Ir(111) (clean), band of the antisymmetric C-H stretch of CH3 bonded to N (the 3rd highest in wavenumber of 3 such; 2 modes per cell) at the reacting site after the step Ti(NMe2)4 → Ti(NMe2)3* + NMe2*, 1.0 nm² supercell | r2SCAN+rVV10 (remark: such values missed their lab check in r2SCAN+rVV10; the product may have lower forms) | harmonic wavenumber of the band's lowest mode 2952 cm-1 | harmonic wavenumber of the band's highest mode 2960 cm-1
(101)-oriented alpha-cristobalite SiO2 with 4.9 Q3 Si-OH surface sites per nm², band of the Si-O stretch of OH bonded to Si (mixed with the bend of OH bonded to Si; motion of the slab's own bonds; 7 modes per cell) at the reacting site after the step O-MoOCl3* + NH3 → O-MoOCl2(NH2)* + HCl (earlier: MoOCl4 binds at O-H and loses Cl as HCl), 1.6 nm² supercell | r2SCAN+rVV10 (remark: such values missed their lab check in r2SCAN+rVV10; the product may have lower forms) | harmonic wavenumber of the band's lowest mode 885 cm-1 | harmonic wavenumber of the band's highest mode 963 cm-1 | harmonic wavenumber (as seen by a field normal to the surface) 925 cm-1 | harmonic wavenumber (as seen by a field parallel to the surface) 907 cm-1
bare Al(111), band of the symmetric C-H stretch of CH3 bonded to Si (3 modes per cell) at the reacting site before the step SiMe3* → SiMe2* + Me* (earlier: SiMe3(NMe2) dissociates at its bond to NMe2), 1.1 nm² cell | r2SCAN+rVV10 (remark: such values missed their lab check in r2SCAN+rVV10) | harmonic wavenumber of the band's lowest mode 2984 cm-1 | harmonic wavenumber of the band's highest mode 3002 cm-1
β-Si3N4(0001) with NH2 and NH coverages of 6.0 and 6.0 nm⁻², band of the rock of NH2 bonded to Si (3 modes per cell) at the reacting site before the step N-H* + SiPh(OMe)3 → N-SiPh(OMe)2* + MeOH, 1.5 nm² supercell | r2SCAN+rVV10 (remark: such values missed their lab check in r2SCAN+rVV10) | harmonic wavenumber of the band's lowest mode 874 cm-1 | harmonic wavenumber of the band's highest mode 909 cm-1
(0001)-oriented α-Al2O3 with a hydroxylated surface (15.3 bridging OH sites/nm²), band of the C-H stretch of CH bonded to two C and Ru (4 modes per cell) at the reacting site after the step O-H* + Ru(EtCp)2 → O-Ru(EtCp)* + EtCpH, 1.4 nm² supercell | r2SCAN+rVV10 (remark: such values missed their lab check in r2SCAN+rVV10; the product may have lower forms) | harmonic wavenumber of the band's lowest mode 3168 cm-1 | harmonic wavenumber of the band's highest mode 3205 cm-1
OH-modified Si(111) with one Si–OH bond at every surface Si atom, band of the antisymmetric deformation of CH3 bonded to Si (6 modes per cell) at the reacting site after the step O-H* + SiMe3(NMe2) → O-SiMe3* + HNMe2, 1.2 nm² supercell | r2SCAN+rVV10 (remark: an idealized termination; the product may have lower forms) | harmonic wavenumber of the band's lowest mode 1434 cm-1 | harmonic wavenumber of the band's highest mode 1472 cm-1 | harmonic wavenumber (as seen by a field normal to the surface) 1467 cm-1 | harmonic wavenumber (as seen by a field parallel to the surface) 1453 cm-1
Ru(0001) (clean), band of the C-C stretch of CH bonded to two C and Ru (mixed with the bend of CH bonded to two C and Ru; the highest in wavenumber of 3 such; 2 modes per cell) at the reacting site before the step C5H5* → C5H4* + H* (earlier: Cp is adsorbed alone), 1.0 nm² supercell | r2SCAN+rVV10 (remark: such values missed their lab check in r2SCAN+rVV10) | harmonic wavenumber of the band's lowest mode 1301 cm-1 | harmonic wavenumber of the band's highest mode 1306 cm-1
H/Ge(111) at 1 ML coverage (one H atop each surface Ge), band of the Ge-H stretch of GeH bonded to three Ge (5 modes per cell) at the reacting site before the step Ge-H* + MoO2Cl2 → Ge-MoO2Cl* + HCl, 1.2 nm² supercell | r2SCAN+rVV10 | harmonic wavenumber of the band's lowest mode 2038 cm-1 | harmonic wavenumber of the band's highest mode 2050 cm-1
hydroxylated m-HfO2(-111) with 2.3 terminal and 2.3 bridging OH groups per nm², band of the bend of OH bonded to two Hf (the lower in wavenumber of 2 such; 2 modes per cell) at the reacting site before the step O-H* + SiCl4 → O-SiCl3* + HCl, 1.3 nm² supercell | r2SCAN+rVV10 (remark: such values missed their lab check in r2SCAN+rVV10) | harmonic wavenumber of the band's lowest mode 923 cm-1 | harmonic wavenumber of the band's highest mode 943 cm-1
amorphous InGaZnO4 with 6.9 OH/nm², band of the antisymmetric deformation of CH3 bonded to Al (2 modes per cell) at the reacting site before the step O-AlMe(OiPr)* + H2O → O-Al(OH)(OiPr)* + CH4 (earlier: AlMe2(OiPr) monomer binds at O-H and loses Me as CH4), 1.2 nm² supercell | r2SCAN+rVV10 (remark: such values missed their lab check in r2SCAN+rVV10; one small patch, and a learned potential made the glass) | harmonic wavenumber of the band's lowest mode 1441 cm-1 | harmonic wavenumber of the band's highest mode 1447 cm-1
Mo(110), with half a layer of O in threefold hollows (2×1), band of the symmetric Mo-O stretch of O bonded to three Mo (8 modes per cell), 1.1 nm² cell | r2SCAN+rVV10 (remark: such values missed their lab check in r2SCAN+rVV10) | harmonic wavenumber of the band's lowest mode 543 cm-1 | harmonic wavenumber of the band's highest mode 600 cm-1
W(110) (clean), band of the antisymmetric deformation of CH3 bonded to N (the lower in wavenumber of 2 such; 2 modes per cell) at the reacting site after the step SiMe3(NMe2) → SiMe3* + NMe2*, 1.1 nm² supercell | r2SCAN+rVV10 (remark: such values missed their lab check in r2SCAN+rVV10; the product may have lower forms) | harmonic wavenumber of the band's lowest mode 1369 cm-1 | harmonic wavenumber of the band's highest mode 1389 cm-1